Calculated properties

We ran LAK on r2SCAN geometries on a Ga atom (with a share of the trapped electrons; neighbours O at 1.84, 1.85 and 1.89 Å; nearest metal Zn at 2.57 Å; 1.68 Å from the defect) at an O vacancy (charge 0; the missing O was bonded to 1 In, 1 Ga and 1 Zn; nearest metals Zn at 1.4 Å, Ga at 1.7 Å, In at 1.9 Å, Zn at 2.8 Å and Zn at 3.4 Å) in a-InGaZnO4 at a low density of 5.53 g/cm³ (remark: such values missed their lab check; a learned potential made the glass) and found that its gallium-71 quadrupolar coupling C_Q is 20.7 MHz and its η (EFG) is 0.28.
We ran PBEsol ΔSCF on r2SCAN+rVV10 geometries on a C atom (in C4H13N2Si; bonded to 3 H and N; one of 4 alike) of the adsorbed product of the step O-H* + SiH(NMe2)3 → O-SiH(NMe2)2* + HNMe2 on OH-terminated amorphous SiO2 (4.1 OH nm⁻²) (coverage 0.69 per nm²) (remark: its lab check passed, but had no case like this; one small patch, and a learned potential made the glass; the surface is metastable, as it has a lower form; the product may have lower forms) and found that its C 1s core-level binding energy (CLBE, from the surface's pre-adsorption vacuum level, aligned to one measured peak) is 291.23 eV.
When As on Ga's site next to a vacancy of Ga in zinc-blende GaAs in F-43m (charge -1, atom: As with 4 As at 2.49 to 2.51 Å, part of the defect) is calculated with r2SCAN ΔSCF (remark: such values missed their lab check; one k-point can split like atoms by about 0.3 eV; less sure, as charge may have moved towards the hole), the As 3d core-level shift relative to the perfect crystal is 1.52 eV and the screening contribution to the As 3d binding-energy shift with respect to the pristine crystal is -0.26 eV.
We ran optB88-vdW//PBE0-D3(BJ) on the gas-phase reaction Ir(acac)3 → Ir(acac)2 + acac (acac: acetylacetonate) (remark: not checked against measurements) and found that its ΔH_298K of reaction is 309.1 kJ mol⁻¹.
We ran optB88-vdW on rev-vdW-DF2 geometries on an ordered monolayer of the sulfonic acid C12H26O3S (R-SO3H → RSO3* + ½ H2, R = dodecyl) on unmodified tungsten (110) (4.72 molecules per nm², 1 per cell) (remark: not checked against measurements) and found that its per-molecule reaction energy ΔEr (from the uncoated surface and gaseous reactant, ΔEr < 0 favorable) is -3.93 eV.
We ran GGA-PBEsol on the band of the Si-H stretch of SiH bonded to three C (4 modes per cell) at the reacting site after the step Si-H* + MoO2Cl2 → Si-MoO2Cl* + HCl on 4H-SiC(0001) with each surface Si atom singly terminated by hydrogen (1.0 nm² cell) (remark: the product may have lower forms) and found that its mean length of the bonds involved in the stretch is 1.500 angstrom.
We ran binary-encounter-Bethe (BEB) theory on Hartree-Fock orbitals with an ωB97M-V threshold on gaseous SiFClI2 (name: chlorofluorodiiodosilane) (remark: not checked against measurements) and found that its total electron impact ionisation cross-section at 10 eV is 0.0248 Å², its total electron impact ionisation cross-section at 12 eV is 0.864 Å², its total electron impact ionisation cross-section at 15 eV is 3.22 Å², its total electron impact ionisation cross-section at 20 eV is 7.07 Å², its total electron impact ionisation cross-section at 30 eV is 11.9 Å² and its total electron impact ionisation cross-section at 50 eV is 15.3 Å².
When a F-on-O substitution (F_{O}) in monoclinic gallium(III) oxide (threefold (two octahedral Ga neighbors) O site, charge +1) is calculated with GGA-PBEsol, the minimum fluorine–gallium separation r_min is 1.94 angstrom, the k_stretch(F–Ga) for the nearest Ga is 4.9 eV/Å², the distance from F to each of its 2nd to 3rd closest Ga neighbors is 2.18 angstrom and the k_stretch(F–Ga) for the 2nd–3rd closest Ga atoms to F is -0.3 eV/Å².
We ran r²SCAN on substitutional Sn adjacent to interstitial N (Sn_{Si}–N_{i}) in silicon (in its lowest form at each charge) and found that its relaxation volume in charge state +1 with the Fermi level at the valence band maximum is 17.4 Å3, its relaxation volume of the defect with charge +1, electron chemical potential at the CBM is 14.6 Å3, its min. slope of formation energy vs. (001) biaxial tensile strain across orientational variants of the defect, q = +1, EF = VBM is -218 meV/%, its upper bound over defect orientations of the formation energy change per unit tensile biaxial strain in the (001) plane, charge +1, Fermi level at VBM is 36 meV/%, its strain sensitivity of the defect formation energy under [110] uniaxial tensile stress, signed minimum over orientations (q = +1, Fermi level at VBM) is -132 meV/% and its max. dE_f/dε over orientations (uniaxial stress ∥ [110], tensile ε > 0, q = +1, EF = E_VBM) is 97 meV/%.
We ran r2SCAN+rVV10 on tetrakis(dimethylamido)molybdenum adsorbed on a full inhibitor layer of aniline (bound by aniline → C6H6N* + ½ H2; 2.6 per nm²) on bare Mo(110) (1.54 nm² cell) and found that its closest C···H contact, C of the molecule to H of an inhibitor is 2.57 angstrom, its z(Mo, precursor) − z(top heavy atom, undisturbed layer) is 4.5 angstrom and its net charge of the adsorbed molecule by Bader charge analysis is 0.11 e.
When the breaking of the Ge-O bond in a cluster model of GeO2, GeCl2(OH)-OGeH3, on reaction with F⁻ in the aqueous phase (3 further explicit waters, etchant at 1 mol/L, associative path) is calculated with ωB97M-V/C-PCM//B3LYP-D4 (remark: this method missed its lab check), the ΔG of the reactant complex vs. separated reactants (25 °C) is 18.1 kJ mol⁻¹, the ΔG of TS1 for Ge-F bond formation at 25 °C with respect to the separate reactants is 21.9 kJ mol⁻¹, the ΔG(INT1, adduct) at 25 °C relative to separated reactants is -21.0 kJ mol⁻¹, the G(TS2) − ΣG(isolated reactants) for the Ge–O bond-forming step at 25 °C is -9.5 kJ mol⁻¹, the relative Gibbs energy of the adduct INT2 (25 °C, separated reactants as zero) is -19.4 kJ mol⁻¹ and the ΔG(TS3, 3 H transfers) vs. separated reactants at 25 °C is 13.2 kJ mol⁻¹.
We ran r2SCAN+rVV10 on HfI4 adsorbed on bare Ge(100), with buckled dimers (p(2×2)) (coverage 0.78 per nm², intact) and found that its total Bader charge summed over the adsorbate atoms, net of nuclear charge is 0.07 e and its VL shift upon adsorption is -0.12 eV.